crystal, space group, system, functional, net moment [μB/atom]
aluminum, -, "film with its surfaces parallel to the (110) planes, ~7 Å thick, outermost Al replaced by Fe", GGA-PBE, 0.45
HfZr3Mn8, P3m1, -, GGA-PBE, 0.37